Calculated properties

Crystal	Space group	Method	Volume [Å³ per atom]
tetragonal AuRu2Sc3	P4/mmm	r2SCAN	17.2
cubic ordered Ba0.5Sr0.5TiO3	Fm-3m	LDA	11.9
monoclinic ordered Hf0.25Ti0.75WAs2	Cm	r2SCAN	17.0
monoclinic NiCo3Ir	Cm	r2SCAN	11.8
orthorhombic ordered Cs0.5Rb0.5F2	Cmmm	HSE06	20.8
orthorhombic ScLiTe2	Pnnm	PET-OMAD-S (machine-learned potential)	24.7
orthorhombic MgAs2	Pna2_1	HSE06	26.8
rhombohedral GaCu2NiSc4	R-3m	r2SCAN+rVV10	16.9
hexagonal ZnY3Mg3Si2	P-62m	PET-OMat-S (machine-learned potential)	21.7
tetragonal Bi4Y5S	I4/m	r2SCAN	29.5
orthorhombic ZnZr2N	Cmcm	optPBE-vdW	15.9
orthorhombic AlAg5	Cmmm	PBEsol	16.4